Zr5Cu2Zn in I4/mmm was studied in SCAN+rVV10 (remark: doubtful: it includes the strain energy of another functional's geometry), where its formation energy equals -0.15 eV/atom. SnZrS2Se2 in C2/m was studied in r²SCAN+rVV10 (remark: doubtful: it includes the strain energy of another functional's geometry), where its formation energy equals -1.03 eV/atom. ordered Hf0.2Ti0.8Te2 in P-3m1 was studied in r²SCAN+D3(BJ), where its formation energy equals -0.86 eV/atom. HgPt5Pd2 in I4/mmm was studied in PBEsol, where its formation energy equals 0.00 eV/atom. Within PET-OMat-S (machine-learned potential), Ca4S3 in R-3m is found to have a formation energy of -1.80 eV/atom. Within PET-MAD-S 1.6 (machine-learned potential), monoclinic NbTe2 in C2/m (remark: doubtful: it includes the strain energy of another functional's geometry) is found to have a formation energy of -0.54 eV/atom. Sc2AsTe in P63/mmc was studied in MS0, where its formation energy equals -1.43 eV/atom. TaMoCo3Al3 in Pmm2 was studied in HSE06, where its formation energy equals -0.26 eV/atom. Within rVV10, ZrSn2S6 in R-3 is found to have a formation energy of -0.82 eV/atom. Within PET-OMat-S (machine-learned potential), LuCoPb in P63/mmc is found to have a formation energy of -0.14 eV/atom. Within HSE06, Mg3Zn3S4Se2 in P3m1 is found to have a formation energy of -1.19 eV/atom. EuCuSF in P4/nmm was studied in PBEsol, where its formation energy equals -2.09 eV/atom. Within LDA, CaPbTl2Se2Br2 in R3m (remark: doubtful: it includes the strain energy of another functional's geometry) is found to have a formation energy of -1.18 eV/atom. Within LDA, Zr6GaN in R-3 (remark: doubtful: it includes the strain energy of another functional's geometry) is found to have a formation energy of -0.69 eV/atom. MnIr2Al4 in R-3m was studied in vdW-DF-cx, where its formation energy equals -0.70 eV/atom. Within SevenNet-l3i5 (machine-learned potential), Al2Si2S5O in Cm is found to have a formation energy of -1.02 eV/atom.